Simulation summary

Calculations on cleavage along a (0001) plane doped with Ir at Ru sites in Ru (space group #194) (3.95 Ir atoms/nm² (1 per 4 primitive surface cells), charge-neutral supercell, cleaved between atomic layers 2.13 Å apart) with PBEsol on rescaled r²SCAN geometries (remark: not checked against measurements) yield an energy per unit cross-sectional area to cleave into two relaxed surfaces of 5.99 J m-2.
Calculations on mode I cleavage on (001) in Pt2Si (space group #139) (stepped cleavage surface, 5.58 Å × 5.58 Å surface cell) with PBEsol on rescaled r²SCAN geometries (remark: not checked against measurements) yield a Griffith work of fracture after relaxation (both fracture surfaces together, lowest-energy structure identified by r2SCAN) of 3.33 J m-2.
Calculations on mode I cleavage on (001) in Cu3Sn (space group #59) (D0a, b < c < a axis convention, cleavage at a 1.51 Å interlayer spacing, Sn outermost on each half) with r2SCAN (remark: not checked against measurements) yield an ideal work of separation to form two surfaces relaxed with (1×1) periodicity of 1.707 J m-2, a sum of the unrelaxed surface energies of the two cleavage faces (γ1 + γ2) of 1.788 J m-2, a σ_max of the rigid traction–separation curve of 11.8 GPa, an opening displacement at peak traction of 0.51 Å and an unrelaxed work of separation per bond broken of 0.22 eV.
With HSE06 on r²SCAN geometries, we obtain for mode I cleavage on (111) in BN (space group #216) (split across an interplanar gap of 1.56 Å, exposing boron on one face and nitrogen on the opposite face) (remark: not checked against measurements; may depend on the slab's thickness; the slab has begun to turn into another phase) an ideal work of separation to form two surfaces relaxed with (1×1) periodicity of 12.68 J m-2.
With r²SCAN+rVV10 on r²SCAN geometries, we obtain for mode I cleavage on (0001) in ZnS (space group #186) (w-structure, fracture between planes separated by 2.34 Å, exposing Zn on one side and S on the opposite side) (remark: not checked against measurements; may depend on the slab's thickness) an ideal work of separation to form two surfaces relaxed with (1×1) periodicity of 3.43 J m-2 and a sum of the unrelaxed surface energies of the two cleavage faces (γ1 + γ2) of 3.55 J m-2.
With PBEsol on rescaled r²SCAN geometries, we obtain for cleavage on the (111) plane of CdSe (space group F-43m) (cut between atomic planes 2.65 Å apart, with Cd outermost on one side and Se on the other) (remark: not checked against measurements; may depend on the slab's thickness) an ideal work of separation to form two surfaces relaxed with (1×1) periodicity of 1.771 J m-2 and a sum of the unrelaxed surface energies of the two cleavage faces (γ1 + γ2) of 1.867 J m-2.
Calculations on mode I cleavage on (010) in TiSi (space group #62) (isotypic with FeB, axes ordered b < c < a, fracture between layers 1.82 Å apart, Ti and Si exposed on both fracture faces) with r2SCAN (remark: not checked against measurements) yield an ideal work of separation to form two surfaces relaxed with (1×1) periodicity of 4.03 J m-2, a sum of the unrelaxed surface energies of the two cleavage faces (γ1 + γ2) of 4.45 J m-2, a σ_max of the rigid traction–separation curve of 33.7 GPa, an opening displacement at peak traction of 0.6 Å and an unrelaxed work of separation per bond broken of 0.90 eV.
Calculations on cleavage fracture along a (10-10) sheet of H_i defects in GaN (space group #186) (wurtzite-type, 2 H per planar primitive cell (12.09 at./nm²), electrically neutral cell, fracture through the 1.84 Å gap between atomic planes, Ga and N in the outermost layer of each face) with r2SCAN (remark: not checked against measurements; the guests shear the closed cell, which makes the changes in the works too low; the guests' form in the crystal is probably only metastable) yield an energy per unit cross-sectional area to cleave into two relaxed surfaces of -0.280 J m-2.
Calculations on cleavage fracture along a (111) sheet of H_i defects in Rh (space group #225) (31.98 H atoms/nm² (2 per primitive in-plane cell), charge-neutral supercell, cleaved between atomic layers 2.19 Å apart) with RPBE on rescaled r²SCAN geometries (remark: not checked against measurements; the guests' form in the crystal is probably only metastable) yield an energy per unit cross-sectional area to cleave into two relaxed surfaces of 0.219 J m-2.
Calculations on cleavage on the (001) plane of SiO2 (space group P42/mnm) (rutile-type structure, cut between atomic planes 1.33 Å apart, with Si and O outermost on both sides) with HSE06 on r²SCAN geometries (remark: not checked against measurements; may depend on the slab's thickness) yield an ideal work of separation to form two surfaces relaxed with (1×1) periodicity of 5.68 J m-2.
Calculations on mode I cleavage on (10-10) in Y (space group #194) (split where the atomic layer spacing is 2.13 Å) with PBEsol on rescaled r²SCAN geometries (remark: not checked against measurements) yield an ideal work of separation to form two surfaces relaxed with (1×1) periodicity of 2.15 J m-2, a sum of the unrelaxed surface energies of the two cleavage faces (γ1 + γ2) of 2.22 J m-2 and a σ_max of the rigid traction–separation curve (estimated at the r²SCAN peak position) of 9.30 GPa.
Calculations on mode I cleavage on (211) in CaO (space group #225) (stepped cleavage surface, 6.78 Å × 8.30 Å surface cell) with PBEsol on rescaled r²SCAN geometries (remark: not checked against measurements) yield a Griffith work of fracture after relaxation (both fracture surfaces together, lowest-energy structure identified by r2SCAN) of 3.23 J m-2.
With r2SCAN, we obtain for cleavage on the (100) plane of KTaO3 (space group Pm-3m) (cubic perovskite structure, cut between atomic planes 2.00 Å apart, with K and O outermost on one side and Ta and O on the other) (remark: not checked against measurements; may depend on the slab's thickness) an ideal work of separation to form two surfaces relaxed with (1×1) periodicity of 2.51 J m-2, a sum of the unrelaxed surface energies of the two cleavage faces (γ1 + γ2) of 3.96 J m-2 and an unrelaxed work of separation per bond broken of 0.79 eV.
With HSE06 on r²SCAN geometries, we obtain for cleavage on the (111) plane of GaAs (space group F-43m) (cut between atomic planes 2.46 Å apart, with Ga outermost on one side and As on the other) (remark: not checked against measurements; may depend on the slab's thickness; may be of another magnetic state) an ideal work of separation to form two surfaces relaxed with (1×1) periodicity of 2.78 J m-2.
Calculations on mode I cleavage on (100) in Rh2Si (space group #62) (structure type: Co2Si, cell edges: b < a < c, plane spacing at cut: 0.72 Å, termination: Rh (both sides)) with PBEsol on rescaled r²SCAN geometries (remark: not checked against measurements) yield an ideal work of separation to form two surfaces relaxed with (1×1) periodicity of 4.94 J m-2, a sum of the unrelaxed surface energies of the two cleavage faces (γ1 + γ2) of 5.39 J m-2 and a σ_max of the rigid traction–separation curve (estimated at the r²SCAN peak position) of 32.8 GPa.
With r2SCAN, we obtain for cleavage fracture along a (100) sheet of H_i defects in Cu (space group #225) (3.92 H atoms/nm² (1 per 4 primitive surface cells), charge-neutral supercell, cleaved between atomic layers 1.79 Å apart) (remark: not checked against measurements) an energy per unit cross-sectional area to cleave into two relaxed surfaces of 3.05 J m-2.